Calculated properties

transition-state theory on HSE06-D3(BJ)//r2SCAN+rVV10 predicts that the reaction [C4H9O3P]H* + Ru(EtCp)(dmpd) → [C4H9O3P]Ru(EtCp)* + Hdmpd (Ru(EtCp)(dmpd) = (2,4-dimethylpentadienyl)(ethylcyclopentadienyl)ruthenium) at a full inhibitor layer of butylphosphonic acid (bound by BuPO3H2 + OH* → PC4H10O3* + H2O; 0.7 per nm²) on methylated a-SiO2 (SiOCH model) with 2.8 Si-CH3 and 1.4 OH per nm² (A = 1.45 nm², P = 10 Pa) (remark: not checked against measurements; from a constrained structure, not a true saddle; one patch of a glass that a learned potential made; the slab may have a lower form; the top may be a constrained point on the way into the layer; with estimated vibrations) has a log10 of the net rate per site in s⁻¹, ignoring competing reactions (150 °C) of -11.9, a log10 of the net rate per site in s⁻¹, ignoring competing reactions (250 °C) of -9.9 and a log10 of the net rate per site in s⁻¹, ignoring competing reactions (350 °C) of -8.5.
transition-state theory on optB88-vdW//r2SCAN+rVV10 predicts that the reaction N-H* + HfCp(NMe2)3 → N-Hf(C5H5)(NMe2)2* + HNMe2 (HfCp(NMe2)3 = (cyclopentadienyl)tris(dimethylamido)hafnium) at a full inhibitor layer of 1,2,4-triazole (bound by triazole + NH2* → C2H2N3* + NH3; 3.4 per nm²) on NH2/NH-terminated amorphous Si3N4 (4.3 NH2/nm², 4.3 NH/nm²) (A = 1.16 nm², P = 10 Pa) (remark: not checked against measurements; an unconfirmed saddle; its edge-sharing tetrahedra may be unusually reactive; one patch of a glass that a learned potential made; the separated products may be too high; the slab has a lower form; with estimated vibrations) has a log10 of the net rate per site in s⁻¹, ignoring competing reactions (150 °C) of 0.5, a log10 of the net rate per site in s⁻¹, ignoring competing reactions (250 °C) of -0.3 and a log10 of the net rate per site in s⁻¹, ignoring competing reactions (350 °C) of -0.9.